Simulation summary

formula & symmetry & system & theory & remark & result \\
\hline
gas-phase DEA reaction PbO2 + e⁻ → PbO⁻ + O & - & - & PBE0-D3(BJ)//ωB97X-D3(BJ) & not checked against measurements & minimum energy thermochemically required for the reaction at 0 K 0.79 eV \\
a-InGaZnO (In:Ga:Zn = 3:1:2) & - & O atom (bonded to 2 In and 2 Zn; 2.98 Å from the defect) at interstitial H (charge -1; as H on metal; nearest metals In at 1.8 Å, In at 2.0 Å, In at 2.8 Å, In at 3.0 Å and In at 3.4 Å) & r2SCAN & not checked against measurements; a learned potential made the glass; usually not the lowest form at this charge; includes a lasting rearrangement of the glass; without the cell's charged background, about 0.2 eV higher per unit of positive charge; with the core hole its sign may differ & initial-state O 1s core-level shift (CLS) from the mean O binding energy in the defect-free film 0.14 eV; O 1s binding energy shift in the initial-state approximation, relative to the same atom without the defect 0.07 eV \\
the reactant complex of the gas-phase protolysis Ir(MeCp)(cod) + HCOOH → Ir(HCOO)(cod) + MeCpH & - & singlet; MeCpH: 1-methylcyclopentadiene, cod: 1,5-cyclooctadiene & r2SCAN-D4//ωB97X-D3(BJ) & not checked against measurements & relative enthalpy ΔH at 298 K (isolated reactants taken as zero) -37.9 kJ mol⁻¹ \\
RhSi & P213 & free-standing 1.06 nm diameter [100] nanowire, 32 atoms per repeat, as Rh16Si16 & RPBE on rescaled r2SCAN geometries & this method missed its lab check on elements' work functions & Φ 4.63 eV \\
monoclinic ZrO2 & P2_1/c & arsenic in an interstitial position & r2SCAN with HSE06 band edges & a lower state may be missing; such peaks were too low in GaN & peak emission energy Eem for hole capture at charge -3 (if radiative) 2.92 eV \\
Ge–Ge bond rupture on H2F3⁻ attack in aqueous medium (germanium represented by the cluster Ge(GeH3)(OH)2–GeH3) & - & associative attack at 1 molar etchant, with 3 more water molecules included explicitly & PBE0-D3(BJ)/SMD//B3LYP-D4 & this method missed its lab check; ωB97M-V's barriers for Ge and SiGe are far above those from measured etch rates & Gibbs free energy barrier at 25 °C (largest rise from the reactants or any preceding minimum) 118.0 kJ mol⁻¹; log10(k_Eyring/s⁻¹) per bond at 25 °C with 1 mol/L etchant -7.9 \\
Cl-terminated Si(001)-(2×1) & - & reaction Ge2H6(g) + Cl* → GeH3* + GeH3Cl(g) (exchange with a surface group; the two bonds swap partners) at a surface Si atom, surface cell area 2.36 nm² & rev-vdW-DF2//r2SCAN+rVV10 & not checked against measurements; includes a rearrangement after desorption; other bonds change too; the product isn't quite the equation's & desorption energy of the volatile product -0.20 eV \\
amorphous Si3N4 with 4.3 NH2 and 4.3 NH per nm² & - & reaction N-H* + Hf(NMe2)4 → N-Hf(NMe2)3* + HNMe2 (Hf(NMe2)4 = tetrakis(dimethylamido)hafnium) at a full inhibitor layer of butanoic acid (bound by nPrCOOH + NH2* → C4H7O2* + NH3; 4.3 per nm²), less one molecule per cell,, 1.16 nm² cell & HSE06-D3(BJ)//r2SCAN+rVV10 & not checked against measurements; an unconfirmed saddle; its edge-sharing tetrahedra may be unusually reactive; one patch of a glass that a learned potential made; the slab has a lower form & transition-state energy relative to the separated reactants 1.44 eV; ΔE‡ (from the adsorbed state) 2.18 eV; change in transition-state energy on inhibition, inhibited minus uninhibited, most favourable site on each surface 2.37 eV \\
Mg and Ti co-doped wurtzite GaN (8.33% and 8.33% of cation sites, respectively) & - & single-domain, fully relaxed Ga40Mg4Ti4N48 supercell, one special quasi-random structure & HSE06 & the same calculation in r2SCAN+rVV10 missed its lab check & piezoelectric charge coefficient (d33) 3.8 pm/V; piezoelectric charge coefficient (d31) -1.7 pm/V; piezoelectric charge coefficient (d15) -2.7 pm/V; clamped-film piezoelectric coefficient d33,f along c 2.75 pm/V \\
a-InGaZnO (In:Ga:Zn = 1:4:1) & - & O atom (bonded to 1 In and 2 Ga at 1.83 to 2.06 Å), sample 1, generated by quenching, no defect introduced & r2SCAN with semicore states & such values missed their lab check; a learned potential made the glass; the sign means little, as η is near 1 & ¹⁷O quadrupole coupling C_Q (eQV_zz/h) 4.46 MHz \\
a-InGaZnO (In:Ga:Zn = 1:1:2) & - & O atom (bonded to 2 In, 1 Ga and 1 Zn; 3.03 Å from the defect) at an O vacancy holding two H (charge 0; as two H on metals; the missing O was bonded to 1 In, 1 Ga and 2 Zn; nearest metals In at 1.9 Å, Zn at 2.4 Å, Zn at 2.4 Å, Ga at 2.7 Å and Zn at 3.4 Å) & r2SCAN & such values missed their lab check; a learned potential made the glass; includes a lasting rearrangement of the glass & ¹⁷O quadrupole coupling C_Q (eQV_zz/h) -3.84 MHz; electric field gradient asymmetry parameter 0.43 \\
m-HfO2 & - & oxygen-site arsenic, 3-fold Hf-coordinated O site, mean distance 2.08 Å, total magnetic moment 1 μB for q = +2 and 0 μB for q = +1, metastable configuration for q = +1 & r2SCAN + one-dimensional multiphonon theory with HSE06 coupling & it has rearranged away from the named sites; one charge is never the lowest (negative U); the host also self-traps holes; such values missed their lab check badly, and real capture can be far faster & direct nonradiative multiphonon hole capture cross section at T = 300 K, initial charge state +1 1.3e-22 cm² \\
near-interface N vacancy in Si4O5N2/Si(001) & - & d = 1.0 Å from interface 2 into a-Si4O5N2, local coordination 3 × Si & r2SCAN & one site in one model; the defect moves or rebonds away from this site; the same calculation in HSE06 missed its lab check & +1/0 CTL with respect to the VBM of Si 0.21 eV \\
gas-phase dissociative electron attachment e⁻ + InHEt → InH + C2H5⁻ & - & - & r2SCAN-D4//ωB97X-D3(BJ) & not checked against measurements & minimum energy thermochemically required for the reaction at 0 K 1.32 eV \\
a-InGaZnO (In:Ga:Zn = 2:1:3) & - & O atom (bonded to 1 Ga and 3 Zn; 3.46 Å from the defect) at interstitial H (charge -1; as H on metal; nearest metals Zn at 1.6 Å, Zn at 1.9 Å, Zn at 2.8 Å, Zn at 3.0 Å and In at 3.1 Å) & r2SCAN & such values missed their lab check; a learned potential made the glass; the structure isn't a minimum in HSE06; usually not the lowest form at this charge & ¹⁷O quadrupole coupling C_Q (eQV_zz/h) -2.55 MHz; electric field gradient asymmetry parameter 0.42 \\
B-substituted wurtzite Al0.75Sc0.25N (2.08% cation-site substitution) & - & zero stress, single Al35Sc12BN48 SQS, lowest-energy unconstrained switching path found, 48 f.u. reversed & HSE06 on r2SCAN+rVV10 geometries & - & theoretical E_gap (at the transition state) 4.09 eV \\
Ru(EtCp) adsorbed on Ru(10-15) & - & - & r2SCAN+rVV10//rev-vdW-DF2 & the same calculation in rev-vdW-DF2 missed its lab check & E_form (ref. Ru(s), CH4(g), H2(g)) 4.83 eV \\
amorphous Ta2O5 with 4.7×10¹⁴ OH/cm² & - & reaction O-H* + MoCl5 → O-MoCl4* + HCl, 1.27 nm² surface unit cell & r2SCAN+rVV10 & this method missed its lab check on barriers; a higher saddle may lie on the way; includes a surface proton's move; one patch of a glass that a learned potential made; other bonds change too; the slab has a lower form & ΔE‡ (from the adsorbed state) 0.40 eV \\
extra O atom at an interstitial site near the amorphous HfO2/amorphous SiO2 interface & - & 0.3 Å from interface 2 in a-HfO2, bonded to 2 O for q = +2 and to 1 Hf + 1 Si for q = -2, EF at the VBM of a-HfO2, relative to O2 molecules & HISS & one site in one model; probably a metastable form; not checked against measurements & E^f (q = +1) -0.04 eV; E^f (q = 0) 1.18 eV \\
NO on Si-terminated Mo3Si(110) & - & - & detailed balance with unit sticking on rev-vdW-DF2 & this method missed its lab check on binding energies & common logarithm of the desorption rate coefficient k_des in s⁻¹ at 200 °C -8.1; common logarithm of the desorption rate coefficient k_des in s⁻¹ at 300 °C -3.9; common logarithm of the desorption rate coefficient k_des in s⁻¹ at 400 °C -1.0 \\
tetragonal HfO2:Ge (P42/nmc, Ge at 25% of cations) & - & cell and ions relaxed to zero stress, single Hf24Ge8O64 SQS cell & r2SCAN+rVV10 & not checked against measurements; the tetragonal cell is distorted, and is tetragonal only on average; the cell is held, and may deform if free & direction-averaged optical permittivity 4.57 \\
the reaction Al(CH3)ClI* → Al(CH3)Cl* + I* on Al-terminated Al3Ti(110) & - & - & rev-vdW-DF2 & - & TS Al···I distance (bond cleavage) 3.17 Å; TS imaginary mode frequency with a frozen slab (absolute value) 22 cm^-1; q_ads(TS), net Bader charge -1.09 e; ZPE correction to the forward barrier 0.00 eV \\
(22-43)[1-100] STGB in hcp Hf & - & - & r2SCAN & not checked against measurements & interfacial work of separation 3.41 J m⁻² \\
gaseous SnCl2(NMe2)2 & - & - & PBE0-D3(BJ) & - & r(Sn-Cl) between the central atom and the ligand 2.331 Å; r(Sn-N) between the central atom and the ligand 1.998 Å; IAO partial charge of the central Sn atom 1.39 e; Q_Bader of the central Sn 2.10 e \\
amorphous LaAlO3 & - & reaction La-O + NH3 → La-NH2 + H-O of one molecule with one La-O bond, at one 2.37 Å bond picked for a low product, with the attacked La bonded to 6 O, and the leaving O to 4 La at angles of 96°, 115° and 138° to the bond & r2SCAN+rVV10 & not checked against measurements; a learned potential made the glass; other bonds change too; the search is unsure in glasses with a metal & E(pre-reaction complex) − E(empty glass) − E(free molecule) -0.92 eV \\
amorphous TiO2 with 4.1×10¹⁴ OH/cm² & - & inhibitor layer of aniline (bound by aniline + OH* → C6H6N* + H2O), 1.46 nm² surface unit cell & r2SCAN+rVV10 & this method missed its lab check on layers' densities and losses; one patch of a glass that a learned potential made & reaction energy per newly adsorbed molecule as the surface density rises from 0 to 0.7 molecules/nm² 0.05 eV; reaction energy per newly adsorbed molecule as the surface density rises from 0.7 to 1.4 molecules/nm² 0.29 eV; reaction energy per newly adsorbed molecule as the surface density rises from 1.4 to 2 molecules/nm² 0.37 eV \\
amorphous Ga-Zn oxide (Ga:Zn = 1:1) & - & O atom (bonded to 2 Ga and 1 Zn; 3.09 Å from the defect) at an O vacancy (charge 0; the missing O was bonded to 2 Ga and 1 Zn; nearest metals Zn at 1.6 Å, Ga at 1.6 Å, Ga at 2.7 Å, Zn at 3.7 Å and Ga at 3.7 Å) & r2SCAN & not checked against measurements; a learned potential made the glass; with the core hole its sign may differ & initial-state O 1s core-level shift (CLS) from the mean O binding energy in the defect-free film 0.16 eV; O 1s binding energy shift in the initial-state approximation, relative to the same atom without the defect 0.05 eV \\
the reaction 5 Al(C2H5)3(g) + TaCl5(g) → Ta(s) + 5 Al(C2H5)2Cl(g) + 5/2 C2H4(g) + 5/2 C2H6(g) & - & - & CCSD(T) with measured sublimation enthalpies & - & 298 K reaction enthalpy -2.48 eV \\
isolated neutral Mg–Ba diatomic system & - & energetically lowest electronic state obtained & scalar-relativistic r2SCAN & - & highest occupied orbital eigenvalue εH at 0.2 Å -2.38 eV; highest occupied orbital eigenvalue εH at 0.25 Å -2.70 eV; highest occupied orbital eigenvalue εH at 0.3 Å -2.31 eV; highest occupied orbital eigenvalue εH at 0.35 Å -2.50 eV; highest occupied orbital eigenvalue εH at 0.4 Å -2.72 eV; highest occupied orbital eigenvalue εH at 0.45 Å -2.52 eV \\
iridium interstitial in amorphous Ru50Ti50 & - & largest interstitial voids as initial sites, relaxed, arithmetic mean over sites & r2SCAN & a learned potential made the glass & electrons lost by Ir at its resting site (Bader analysis) -1.49 e; atoms-in-molecules (AIM) volume of Ir at its stable site 20.9 Å3; on-site magnetic moment of iridium in its relaxed configuration 0.0 μB; minimum interatomic distance to Ir at its resting site 2.44 Å \\
Hf0.5Zr0.5O2:Ge (Pca2₁, Ge on 18.8% of cation sites) & - & cell and ions relaxed to zero stress, single Hf13Zr13Ge6O64 SQS cell & r2SCAN+rVV10 & the polar phase is strongly distorted & average Bader charge of Ge 2.52 e; average Bader charge of Hf 2.73 e; average Bader charge of Zr 2.69 e; average Bader charge of O -1.34 e \\
loss of one H atom from adsorbed CH3CH(CH3)NH2 to the Ni/Si-terminated NiSi(111) surface, leaving CH3CH(CH3)NH* and H* & - & - & harmonic transition-state theory on rev-vdW-DF2 & this method missed its lab check on barriers & 200 °C forward rate constant, log10(k/s⁻¹) 6.6; 300 °C forward rate constant, log10(k/s⁻¹) 7.7; 400 °C forward rate constant, log10(k/s⁻¹) 8.5; log10 of the site-normalized backward rate constant in s⁻¹ at unit coverages, 300 °C 3.3; common logarithm of the reaction probability per molecule striking the surface from the gas at 300 °C 0.0 \\